DFT results

Task: estimate the DD-PBE0 result for an H-occupied O vacancy in amorphous In-Ga oxide with In:Ga = 2:1 (averaged over sites) (remark: a learned potential made the glass; not checked against measurements).
Answer: reaction energy per H of filling the vacancy from H2 gas (negative if favourable) (charge 0 when empty and +1 when filled, Fermi level at the conduction band minimum) -0.34 eV and reaction energy per H of filling the vacancy from H2 gas (negative if favourable) (charge +2 when empty and +1 when filled, Fermi level at the conduction band minimum) -0.28 eV

Task: estimate the HISS result for an O vacancy holding one H in amorphous In-Ga-Zn oxide (In:Ga:Zn = 1:2:1) (mean over sites) (remark: a learned potential made the glass; not checked against measurements).
Answer: reaction energy per H of filling the vacancy from H2 gas (negative if favourable) (charge 0 when empty and +1 when filled, Fermi level at the conduction band minimum) -0.10 eV and reaction energy per H of filling the vacancy from H2 gas (negative if favourable) (charge +2 when empty and +1 when filled, Fermi level at the conduction band minimum) -1.20 eV

Task: estimate the HISS result for an O vacancy holding one H in amorphous In-Ga-Zn oxide (In:Ga:Zn = 3:1:2) (mean over sites) (remark: a learned potential made the glass; not checked against measurements).
Answer: reaction energy per H of filling the vacancy from H2 gas (negative if favourable) (charge 0 when empty and +1 when filled, Fermi level at the conduction band minimum) -0.41 eV and reaction energy per H of filling the vacancy from H2 gas (negative if favourable) (charge +2 when empty and +1 when filled, Fermi level at the conduction band minimum) -0.55 eV

Q: What does HSE06 (relaxed in HSE06) give for an O vacancy holding one H in amorphous In-Ga-Zn oxide (In:Ga:Zn = 2:1:1) (mean over sites) (remark: a learned potential made the glass; not checked against measurements)?
A: The reaction energy per H of filling the vacancy from H2 gas (negative if favourable) (charge 0 when empty and +1 when filled, Fermi level at the conduction band minimum) is -0.41 eV and the reaction energy per H of filling the vacancy from H2 gas (negative if favourable) (charge +2 when empty and +1 when filled, Fermi level at the conduction band minimum) is -0.48 eV.

Q: What does hybrid DFT (HSE06) give for an H-occupied O vacancy in amorphous Ga-Zn oxide with Ga:Zn = 1:1 (averaged over 3 sites with neighbourhood 2 Ga + 2 Zn) (remark: a learned potential made the glass; not checked against measurements)?
A: The reaction energy per H of filling the vacancy from H2 gas (negative if favourable) (charge 0 when empty and +1 when filled, Fermi level at the conduction band minimum) is 0.02 eV and the reaction energy per H of filling the vacancy from H2 gas (negative if favourable) (charge +2 when empty and +1 when filled, Fermi level at the conduction band minimum) is -1.13 eV.

Q: What does hybrid DFT (HSE06) give for an H-occupied O vacancy in amorphous In-Zn oxide with In:Zn = 1:2 (averaged over sites) (remark: a learned potential made the glass; not checked against measurements)?
A: The reaction energy per H of filling the vacancy from H2 gas (negative if favourable) (charge 0 when empty and +1 when filled, Fermi level at the conduction band minimum) is -0.59 eV and the reaction energy per H of filling the vacancy from H2 gas (negative if favourable) (charge +2 when empty and +1 when filled, Fermi level at the conduction band minimum) is -0.25 eV.

Q: What does hybrid DFT (HSE06) give for an O vacancy occupied by a single H atom in amorphous In-Ga-Zn-O (In:Ga:Zn = 3:1:1) (mean over 3 sites with 2 In + 1 Ga + 1 Zn around the site) (remark: a learned potential made the glass; not checked against measurements)?
A: The reaction energy per H of filling the vacancy from H2 gas (negative if favourable) (charge 0 when empty and +1 when filled, Fermi level at the conduction band minimum) is -1.06 eV.

Q: What does DFT (r2SCAN) give for an O vacancy occupied by a single H atom in amorphous In-Ga-Zn-O (In:Ga:Zn = 4:1:1) (averaged over sites) (remark: a learned potential made the glass; not checked against measurements)?
A: The reaction energy per H of filling the vacancy from H2 gas (negative if favourable) (charge 0 when empty and +1 when filled, Fermi level at the conduction band minimum) is -0.82 eV and the reaction energy per H of filling the vacancy from H2 gas (negative if favourable) (charge +2 when empty and +1 when filled, Fermi level at the conduction band minimum) is 0.24 eV.

Q: What does HISS give for an O vacancy filled by one H in amorphous InGaZnO₄ (averaged over sites) (remark: a learned potential made the glass; not checked against measurements)?
A: The reaction energy per H of filling the vacancy from H2 gas (negative if favourable) (charge 0 when empty and +1 when filled, Fermi level at the conduction band minimum) is -0.37 eV and the reaction energy per H of filling the vacancy from H2 gas (negative if favourable) (charge +2 when empty and +1 when filled, Fermi level at the conduction band minimum) is -0.95 eV.

Q: What does DD-PBE0 give for an O vacancy holding two H in amorphous In-Ga-Zn oxide (In:Ga:Zn = 1:3:2) (mean over sites) (remark: a learned potential made the glass; not checked against measurements)?
A: The reaction energy per H of filling the vacancy from H2 gas (negative if favourable) (charge 0 when empty and 0 when filled, Fermi level at the conduction band minimum) is 0.24 eV and the reaction energy per H of filling the vacancy from H2 gas (negative if favourable) (charge +2 when empty and 0 when filled, Fermi level at the conduction band minimum) is -0.53 eV.

Q: What does hybrid DFT (HSE06) give for an O vacancy holding two H in amorphous In-Ga-Zn oxide (In:Ga:Zn = 5:1:6) (averaged over sites) (remark: a learned potential made the glass; not checked against measurements)?
A: The reaction energy per H of filling the vacancy from H2 gas (negative if favourable) (charge 0 when empty and 0 when filled, Fermi level at the conduction band minimum) is 0.24 eV and the reaction energy per H of filling the vacancy from H2 gas (negative if favourable) (charge +2 when empty and 0 when filled, Fermi level at the conduction band minimum) is 0.37 eV.